RPBE//r2SCAN+rVV10 predicts that the etch step (*Ge)2GeF2 + Cl2(g) → (*Ge)GeClF2 + *GeCl (Cl2 breaking the Ge-Ge back bond; once the site has reacted with 1 F2) on Ge(111), with one F on each top Ge atom (1.25 nm² cell) (remark: r2SCAN+rVV10 missed its lab check on barriers; a lower path may exist; an adsorbed atom starts beneath the surface) has an energy barrier from the adsorbed state of 0.77 eV, a transition-state energy vs. reactants at infinite separation of 0.97 eV and an overall energy barrier (largest energy rise from any state to any later state) of 0.97 eV.

HSE06-D3(BJ)//r2SCAN+rVV10 predicts that the reaction N-H* + AlMeCl2 → N-AlCl2* + CH4 (first ligand exchange) on β-Si3N4(0001) with respective NH2 and NH surface densities of 6.0 and 6.0 nm⁻² (simulation box cross-sectional area: 1.50 nm2) (remark: r2SCAN+rVV10 missed its lab check on barriers) has a reaction barrier with respect to the adsorbed initial state of 1.67 eV, a relative energy of the TS (separated reactants = 0) of -0.54 eV and an Ea,rev (from adsorbed products) of 1.04 eV.

rev-vdW-DF2//r2SCAN+rVV10 predicts that the ligand transfer O* + CCl4 → O-CCl3* + Cl*, which hands Cl to a top Y atom (originally bonded to 5 O) on clean Y2O3(111) surface of the bixbyite phase (periodic surface cell, 1.94 nm² in area) (remark: not checked against measurements; a lower path may exist; the ligand ends on another atom) has an energy barrier from the adsorbed state of 0.46 eV, a transition-state energy vs. reactants at infinite separation of -0.40 eV, a barrier height for the reverse reaction of 3.44 eV and an overall energy barrier (largest energy rise from any state to any later state) of 0.46 eV.

rev-vdW-DF2//r2SCAN+rVV10 gives the etch step (*O)3SiCl + HF(g) + H2O(g) → (*O)2SiClF + *OH + H2O(g) (HF breaking the Si-O back bond, with H2O as the proton's relay) on SiO2(101) (α-cristobalite, 4.9 Cl/nm²) (simulation box with 1.63 nm² in-plane area) (remark: r2SCAN+rVV10 missed its lab check on barriers) an activation energy Ea with respect to the adsorbed reactant state of 1.01 eV and a relative TS energy (separated reactants = 0) of 0.27 eV.

HSE06-D3(BJ)//r2SCAN+rVV10 gives the reaction Si2H6(g) → SiH3* + SiH3* (dissociative adsorption; SiH3 goes to the Ga atom and SiH3 to the As atom) at a threefold atom at the trench's edge and the dimer atom that it bears (bare Ga and bare As) on clean GaAs(001)-β2(2×4) (slab model with a 2.55 nm² lateral cell) (remark: r2SCAN+rVV10 missed its lab check on barriers) an energy barrier measured from the adsorbed state of 1.47 eV, a saddle-point energy relative to the separated reactants of 0.65 eV, a reverse activation barrier Ea(rev) of 2.05 eV and an overall activation energy, largest rise from any state to a later one of 1.47 eV.

RPBE//r2SCAN+rVV10 predicts that the ligand transfer F* + Al(C2H5)3 → C2H5* + AlF(C2H5)2, which hands C2H5 to a top Al atom (originally bonded to 4 F and 2 O) on amorphous AlOF (1.39 nm² cell) (remark: r2SCAN+rVV10 missed its lab check on barriers; a higher saddle may lie on the way; a lower path may exist; one site of one small amorphous model; the saddle may be that of another motion; the starting site has a lower form) has an energy barrier from the adsorbed state of 1.51 eV, a transition-state energy vs. reactants at infinite separation of 1.85 eV and an Ea,rev (from the adsorbed products) of 1.69 eV.

rev-vdW-DF2//r2SCAN+rVV10 gives the reaction GaCl3(g) → GaCl2* + Cl* (dissociative adsorption; GaCl2 goes to the As atom and Cl to the In atom) at two bonded surface atoms (bare In and bare As) on InAs(110) surface without adsorbates (slab model with a 1.57 nm² lateral cell) (remark: r2SCAN+rVV10 missed its lab check on barriers) an energy barrier measured from the adsorbed state of 0.76 eV, a saddle-point energy relative to the separated reactants of -1.27 eV and a reverse activation barrier Ea(rev) of 0.31 eV.

HSE06-D3(BJ)//r2SCAN+rVV10 gives the ligand transfer F* + CH3COOH → CH3COO* + HF, which hands CH3COO to a top Zr atom (originally bonded to 6 F) on ZrF4 (β polymorph), (100) surface (periodic surface cell, 1.54 nm² in area) (remark: r2SCAN+rVV10 missed its lab check on barriers; a lower path may exist) an energy barrier from the adsorbed state of 1.29 eV, a transition-state energy vs. reactants at infinite separation of -0.33 eV and an Ea,rev (from the adsorbed products) of 0.21 eV.

rev-vdW-DF2//r2SCAN+rVV10 gives the reaction O-H* + O-TaCl4* → (O)2TaCl3* + HCl (later ligand exchange; following O-H* + TaCl5 → O-TaCl4* + HCl; the grafted Ta is bonded to one O and two OH of the surface) on hydroxyl-terminated α-Al2O3(0001), 15.3 bridging OH per nm² (slab model with a 1.37 nm² lateral cell) (remark: r2SCAN+rVV10 missed its lab check on barriers; a higher saddle may lie on the way) an energy barrier of 0.58 eV, an activation energy of the reverse reaction starting from the adsorbed products of 0.29 eV and an Ea,overall incl. desorption (largest energy increase from any state to a later one) of 0.69 eV.

ωB97M-V//r2SCAN+rVV10 gives the ligand transfer F* + GeCl4 → Cl* + GeFCl3, which hands Cl to a top Hf atom (originally bonded to 5 F and 1 O) on a-HfO2 with 6.7 F/nm² (periodic surface cell, 1.19 nm² in area) (remark: r2SCAN+rVV10 missed its lab check on barriers; one patch of a glass that a learned potential made; the barrier may be largely the molecule's release from another site; the surface is metastable, as it has a lower form) an energy barrier from the adsorbed state of 0.94 eV, a transition-state energy vs. reactants at infinite separation of 0.16 eV, an Ea,rev (from the adsorbed products) of 0.46 eV and an Ea,overall (largest rise from any state to a later one, incl. desorption) of 1.10 eV.

HSE06-D3(BJ)//r2SCAN+rVV10 gives the reaction O-H* + Ti(OMe)4 → O-Ti(OMe)3* + MeOH (first ligand exchange) on hydroxylated anatase TiO2(001), with 4.7 terminal OH per nm² (1.28 nm² cell) (remark: r2SCAN+rVV10 missed its lab check on barriers; a higher saddle may lie on the way) an energy barrier measured from the adsorbed state of 0.85 eV, a saddle-point energy relative to the separated reactants of -1.46 eV, an activation energy of the reverse reaction starting from the adsorbed products of 0.03 eV and an Ea,overall incl. desorption (largest energy increase from any state to a later one) of 1.02 eV.

HSE06-D3(BJ)//r2SCAN+rVV10 predicts that the reaction Zn(C2H5)2(g) + H* → ZnC2H5* + C2H6(g) (exchange with a surface group; the molecule's C atom bonds to the surface group's H atom, and the rest of the molecule stays on the surface) at a surface P atom on (001)-oriented In0.5Ga0.5P (2×2 surface, H-covered) (H coverage of one per dimer, A = 1.28 nm²) (remark: not checked against measurements; one random arrangement of the alloy) has a reaction barrier with respect to the adsorbed initial state of 0.76 eV, a relative energy of the TS (separated reactants = 0) of -0.13 eV, an Ea,rev (from adsorbed products) of 1.45 eV and an overall ΔE‡ including the desorption step (greatest rise from any state to any that follows it) of 0.76 eV.

HSE06-D3(BJ)//r2SCAN+rVV10 with a ωB97M-V cluster correction gives the etch step (*Si)2(*SiH)Si(NH2) + HF(g) + H2O(g) → (*Si)(*SiH)SiF(NH2) + *SiH + H2O(g) (HF breaking the Si-Si back bond, with H2O as the proton's relay) on Si(100)-(2×1), with one NH2 and one H on each dimer, and every NH2 on the same side of the row (1.18 nm² cell) (remark: r2SCAN+rVV10 missed its lab check on barriers) an activation energy Ea with respect to the adsorbed reactant state of 2.37 eV.

rev-vdW-DF2//r2SCAN+rVV10 predicts that the reaction NH2* + N2H4 → NHNH2* + NH3 (surface group's replacement) on GaN(10-10), with one NH2 on each top Ga and one H on each top N (0.99 nm² cell) (remark: not checked against measurements; a lower path may exist) has an energy barrier measured from the adsorbed state of 1.78 eV, a saddle-point energy relative to the separated reactants of 1.26 eV and an activation energy of the reverse reaction starting from the adsorbed products of 1.62 eV.

r2SCAN+rVV10 predicts that the reaction O-H* + InMe3 → O-InMe2* + CH4 (first ligand exchange) on wurtzite ZnO(10-10), hydroxylated with 3.0 nm⁻² terminal OH, 3.0 nm⁻² bridging OH and 3.0 nm⁻² H2O (slab model with a 1.34 nm² lateral cell) (remark: this method missed its lab check on barriers; other bonds change too) has an energy barrier measured from the adsorbed state of 0.58 eV and an Ea,overall incl. desorption (largest energy increase from any state to a later one) of 0.58 eV.

r2SCAN+rVV10 gives the reaction O-H* + O-Zr(NEt2)3* → (O)2Zr(NEt2)2* + HNEt2 (later ligand exchange; following O-H* + Zr(NEt2)4 → O-Zr(NEt2)3* + HNEt2; the grafted Zr is bonded to two O of the surface) on hydroxylated monoclinic ZrO2(-111) surface bearing 4.5 bridging OH per nm² (simulation box cross-sectional area: 1.33 nm2) (remark: this method missed its lab check on barriers) an energy barrier of 1.08 eV and an Ea,rev (from adsorbed products) of 0.35 eV.

RPBE//r2SCAN+rVV10 predicts that the reaction N-H* + AlH3(NMe3) → N-AlH2(NMe3)* + H2 (first ligand exchange) on (10-10) face of AlN with all outermost Al singly NH2-terminated and all outermost N singly H-terminated (simulation box cross-sectional area: 0.93 nm2) (remark: r2SCAN+rVV10 missed its lab check on barriers; a higher saddle may lie on the way; a lower path may exist) has a reaction barrier with respect to the adsorbed initial state of 1.20 eV and a relative energy of the TS (separated reactants = 0) of 1.11 eV.

ωB97M-V//r2SCAN+rVV10 predicts that the reaction O-H* + ZnEt2 → O-ZnEt* + C2H6 (first ligand exchange) on Si0.5Ge0.5(100) with Si–OH and Ge–H on each Si–Ge dimer, placed on alternate sides of the dimer row (slab model with a 1.22 nm² lateral cell) (remark: r2SCAN+rVV10 missed its lab check on barriers; one random arrangement of the alloy) has an energy barrier measured from the adsorbed state of 1.00 eV, a saddle-point energy relative to the separated reactants of 0.17 eV, an activation energy of the reverse reaction starting from the adsorbed products of 1.84 eV and an Ea,overall incl. desorption (largest energy increase from any state to a later one) of 1.00 eV.

rev-vdW-DF2//r2SCAN+rVV10 gives the reaction H2S(g) → SH* + H* (dissociative adsorption; SH goes to the Al atom and H to the As atom) at two bonded surface atoms (bare Al and bare As) on clean (110)-oriented AlAs surface (simulation box cross-sectional area: 1.36 nm2) (remark: r2SCAN+rVV10 missed its lab check on barriers) a reaction barrier with respect to the adsorbed initial state of 0.87 eV, a relative energy of the TS (separated reactants = 0) of -0.13 eV and a reverse activation barrier Ea,r of 1.03 eV.

HSE06-D3(BJ)//r2SCAN+rVV10 gives the ligand transfer F* + BCl3 → Cl* + BFCl2, which hands Cl to a top In atom (originally bonded to 6 F; already with 2 Cl in place of as many F) on InF3 (01-12) (periodic surface cell, 1.17 nm² in area) (remark: r2SCAN+rVV10 missed its lab check on barriers; the saddle may be that of another motion) an energy barrier from the adsorbed state of 0.91 eV, a transition-state energy vs. reactants at infinite separation of -0.39 eV and a reverse barrier (from the adsorbed state) of 1.16 eV.

HSE06-D3(BJ)//r2SCAN+rVV10 predicts that the reaction O-H* + WF6 → O-WF5* + HF (first ligand exchange) on hydroxyl-terminated β-Ga2O3(010), 5.8 terminal OH and 5.8 bridging OH per nm² (slab model with a 1.37 nm² lateral cell) (remark: r2SCAN+rVV10 missed its lab check on barriers; a higher saddle may lie on the way; a lower path may exist; a more strongly bound state lies off this path) has an energy barrier measured from the adsorbed state of 0.58 eV.

r2SCAN+rVV10 predicts that the reaction B(CH3)3(g) → B(CH3)2* + CH3* (dissociative adsorption) at the two atoms of one dimer (bare Si and bare Si) on 3C-SiC(001)-2x1, H-covered except at the site (slab model with a 1.52 nm² lateral cell) (remark: this method missed its lab check on barriers; a lower path may exist) has an energy barrier measured from the adsorbed state of 0.11 eV, a saddle-point energy relative to the separated reactants of -0.43 eV, a reverse activation energy from an intermediate of 2.28 eV and an overall activation energy, largest rise from any state to a later one of 0.11 eV.

rev-vdW-DF2//r2SCAN+rVV10 predicts that the reaction AsH3(g) + CH3* → AsH2* + CH4(g) (exchange with a surface group; the molecule's H atom bonds to the surface group's C atom, and the rest of the molecule stays on the surface) at a surface In atom on otherwise clean InP(110) surface (with an H-terminated P neighbour, 1.47 nm² supercell) (remark: not checked against measurements) has an energy barrier measured from the adsorbed state of 0.87 eV, a saddle-point energy relative to the separated reactants of 0.31 eV and an activation energy of the reverse reaction starting from the adsorbed products of 1.58 eV.

rev-vdW-DF2//r2SCAN+rVV10 predicts that the reaction PH3(g) → PH2* + H* (dissociative adsorption; PH2 goes to the Ga atom and H to the Bi atom) at two bonded surface atoms (bare Ga and bare Bi) on GaAs(110) surface without adsorbates (slab model with a 1.35 nm² lateral cell) (remark: r2SCAN+rVV10 missed its lab check on barriers; a higher saddle may lie on the way) has an energy barrier measured from the adsorbed state of 1.49 eV, a saddle-point energy relative to the separated reactants of 0.86 eV and a reverse activation barrier Ea(rev) of 0.67 eV.